Hf-Au compound Hf2Au in I4/mmm, neutral Hf vacancy, in-plane strain: -0.75% biaxial, plane: (001), cell size: 27 atoms, μ_Hf at the Hf-rich limit
functional: PET-OMAD-S (machine-learned potential)
ΔEf: 2.86 eV

cesium lead oxide (Cs2PbO3) in Cmcm, neutral Cs self-interstitial, relative to the pure elements, supercell of 36 atoms
functional: PBE+D3(BJ)
remark: doubtful: it includes the strain energy of another functional's geometry
ΔEf: 1.83 eV

GaAlN2 in P3m1, neutral Ga interstitial, 32-atom cell, from the pure elements
functional: PBEsol
ΔEf: 9.13 eV

WMo3S5Se3 in Cm, neutral S vacancy (site 2 of 5), relative to the pure elements, supercell of 24 atoms
functional: r2SCAN+D3(BJ)
remark: doubtful: it includes the strain energy of another functional's geometry
ΔEf: 3.45 eV